Calculated properties

Crystal & Symmetry & Case & Method & Remark & a$_{iso}$(⁹¹Zr) [MHz] \\
\hline
m-zirconium(IV) oxide & - & Ta atom occupying a Zr lattice site (Ta$_{\mathrm{Zr}}$), charge 0, spin 1/2, about C1 symmetry, nucleus: Zr with 7 O at 2.06 to 2.27 Å, 3.47 Å from the atom with the most spin & DD-PBE0 on HSE06 geometries & hardly checked against measurements for such a metal; the isotropic part is numerically unsure by about 3 MHz; the isotropic part lacks core polarization & -3.45 \\
ordered Hf$_{0.5}$Zr$_{0.5}$O$_2$ & Pc & N-Al pair (N$_{\mathrm{O}}$–Al$_{\mathrm{Hf}}$), polar orthorhombic phase, Hf and Zr in alternate (001) planes, charge +1, spin 1/2, on the O site with 2 Hf and 1 Zr at a mean 2.11 Å, about C1 symmetry, nucleus: Zr with 6 O at 2.03 to 2.22 Å and 1 N at 2.36 Å, 2.36 Å from the atom with the most spin & DD-PBE0 on HSE06 geometries & the isotropic part is numerically unsure by about 3 MHz; the isotropic part lacks core polarization & 7.90 \\